With scalar-relativistic Hartree-Fock, we obtain for the Fe–Lu pair (neutral atoms, isolated) (collision: head-on, energy: CM frame, electronic state: lowest found) (remark: not checked against measurements) a distance of closest approach at 10 eV of 1.642 Å, a distance of closest approach at 30 eV of 1.325 Å, a distance of closest approach at 100 eV of 1.047 Å, a distance of closest approach at 300 eV of 0.835 Å, a distance of closest approach at 1000 eV of 0.630 Å and a distance of closest approach at 3000 eV of 0.4562 Å. With scalar-relativistic MP2, we obtain for the Na–Cr pair (neutral atoms, isolated) (collision: head-on, energy: CM frame, electronic state: lowest found) (remark: not checked against measurements) a distance of closest approach at 3 eV of 1.751 Å, a distance of closest approach at 10 eV of 1.423 Å, a distance of closest approach at 30 eV of 1.154 Å, a distance of closest approach at 100 eV of 0.866 Å, a distance of closest approach at 300 eV of 0.608 Å and a distance of closest approach at 1000 eV of 0.4121 Å. Calculations on the C–Fe pair (neutral atoms, isolated) (collision: head-on, energy: CM frame, electronic state: lowest found) with scalar-relativistic MP2 (remark: not checked against measurements) yield a distance of closest approach at 100 eV of 0.687 Å, a distance of closest approach at 300 eV of 0.520 Å, a distance of closest approach at 1000 eV of 0.3348 Å and a distance of closest approach at 3000 eV of 0.2075 Å. Calculations on the Rh–Os pair (neutral atoms, isolated) (collision: head-on, energy: CM frame, electronic state: lowest found) with scalar-relativistic LDA (remark: not checked against measurements; lacks spin-orbit coupling, which matters here) yield a distance of closest approach at 1 eV of 1.666 Å, a distance of closest approach at 3 eV of 1.621 Å, a distance of closest approach at 10 eV of 1.519 Å, a distance of closest approach at 30 eV of 1.371 Å and a distance of closest approach at 100 eV of 1.162 Å. With scalar-relativistic CCSD(T), we obtain for an isolated pair of neutral Rh and Ba atoms (lowest electronic state found, head-on collision, by centre-of-mass energy) (remark: not checked against measurements; less sure, as one determinant describes the pair poorly) a distance of closest approach at 1 eV of 1.817 Å and a distance of closest approach at 1000 eV of 0.722 Å. With scalar-relativistic r²SCAN, we obtain for the Be–Cs pair (neutral atoms, isolated) (collision: head-on, energy: CM frame, electronic state: lowest found) (remark: not checked against measurements) a distance of closest approach at 1000 eV of 0.3837 Å and a distance of closest approach at 3000 eV of 0.2379 Å. With scalar-relativistic ωB97M-V, we obtain for the B–Ba pair (neutral atoms, isolated) (collision: head-on, energy: CM frame, electronic state: lowest found) (remark: not checked against measurements) a distance of closest approach at 1 eV of 1.878 Å, a distance of closest approach at 3 eV of 1.706 Å, a distance of closest approach at 10 eV of 1.438 Å, a distance of closest approach at 30 eV of 1.179 Å, a distance of closest approach at 100 eV of 0.888 Å and a distance of closest approach at 300 eV of 0.635 Å. Calculations on the Li–Ta pair (neutral atoms, isolated) (collision: head-on, energy: CM frame, electronic state: lowest found) with scalar-relativistic MP2 (remark: not checked against measurements; lacks spin-orbit coupling, which matters here) yield a distance of closest approach at 1 eV of 1.848 Å, a distance of closest approach at 3 eV of 1.567 Å, a distance of closest approach at 10 eV of 1.241 Å, a distance of closest approach at 30 eV of 0.995 Å and a distance of closest approach at 100 eV of 0.738 Å.